Computed values

With LDA, we obtain for a neutral vacancy on the As sublattice (site 3 of 6) in Al₄As₆GaIn in P3m1, No. 156 (48-atom cell) (remark: doubtful: the moment doesn't fit the electron count, so bands are partly filled on this k-mesh) a net spin magnetization integrated over the cell of 0.556 Bohr magnetons and a largest on-site spin moment of 0.034 Bohr magnetons.
With LDA, we obtain for N on the O site (site 2 of 2) in F₃O₂Re in P2₁/c, No. 14 (1 in 16) a net spin magnetization integrated over the cell of 1 Bohr magnetons and a largest on-site spin moment of 0.265 Bohr magnetons.
With MS2, we obtain for Cr on the Mg site in anti-bixbyite Mg₃N₂ (1 in 24) a net spin magnetization integrated over the cell of 4 Bohr magnetons and a largest on-site spin moment of 3.315 Bohr magnetons.
Calculations on Pb on the In site in Al₄GaIn₂P₇ in Imm2, No. 44 (1 in 4) with r2SCAN+rVV10 (remark: doubtful) yield a net spin magnetization integrated over the cell of 0.333 Bohr magnetons and a largest on-site spin moment of 0.049 Bohr magnetons.
Calculations on a neutral vacancy on the vanadium sublattice in O₆Ti₂V in P4₂/mnm, No. 136 (36-atom cell) with PBEsol (remark: doubtful) yield a net spin magnetization integrated over the cell of 0.000 Bohr magnetons and a largest on-site spin moment of 0.000 Bohr magnetons.
With HSE06, we obtain for I on the S site (next to 1 Mn and 2 Ti) in MnS₄Ti in P2/m, No. 10 (1 in 24) a net spin magnetization integrated over the cell of 19 Bohr magnetons and a largest on-site spin moment of 3.620 Bohr magnetons.
Calculations on Sr on the K site in CsKO₂ in C2/c, No. 15 (1 in 8) with LDA (remark: doubtful) yield a net spin magnetization integrated over the cell of 0.001 Bohr magnetons and a largest on-site spin moment of 0.000 Bohr magnetons.
With N12, we obtain for V substituting for Zn in spinel ZnGa2O4 in Fd-3m (1 in 4) (remark: doubtful: the moment doesn't fit the electron count, so bands are partly filled on this k-mesh) a net spin magnetization integrated over the cell of 2.706 Bohr magnetons and a largest on-site spin moment of 2.265 Bohr magnetons.
With N12, we obtain for a neutral vacancy on the N sublattice in AlB₃N₄ in P4̄3m, No. 215 (64-atom cell) a net spin magnetization integrated over the cell of 1 Bohr magnetons and a largest on-site spin moment of 0.108 Bohr magnetons.
With r2SCAN+rVV10, we obtain for Mn on the W site in 2H-S₂W in P6₃/mmc, No. 194 (1 in 8) a net spin magnetization integrated over the cell of 1 Bohr magnetons and a largest on-site spin moment of 1.865 Bohr magnetons.
Calculations on Cu substituting for Au in Mn2AuS4 in Fd-3m (1 in 4) with HSE06 yield a net spin magnetization integrated over the cell of 27.95 Bohr magnetons and a largest on-site spin moment of 3.722 Bohr magnetons.
With HSE06, we obtain for Ni on the Cu site in infinite-layer CuO₂Sr (1 in 8) (remark: doubtful) a net spin magnetization integrated over the cell of 1 Bohr magnetons.
With PBEsol+D3(BJ), we obtain for a neutral vacancy on the Li sublattice in LiRbSe in P4/nmm, No. 129 (24-atom cell) (remark: doubtful: the moment doesn't fit the electron count, so bands are partly filled on this k-mesh) a net spin magnetization integrated over the cell of 0.833 Bohr magnetons and a largest on-site spin moment of 0.102 Bohr magnetons.
With PBEsol, we obtain for neutral interstitial Cs in Cs₂Cu₃F₁₂Hf in R3̄m, No. 166 (36-atom cell) (remark: not the ground state) a net spin magnetization integrated over the cell of 5 Bohr magnetons and a largest on-site spin moment of 0.652 Bohr magnetons.
With r2SCAN, we obtain for neutral Li at an interstitial site in ilmenite CoMnO₃ (40-atom cell) a net spin magnetization integrated over the cell of 1 Bohr magnetons and a largest on-site spin moment of 2.707 Bohr magnetons.
Calculations on Mo substituting for Bi in Ba2BiTaO6 in R-3 (1 in 4) with r2SCAN yield a net spin magnetization integrated over the cell of 3 Bohr magnetons.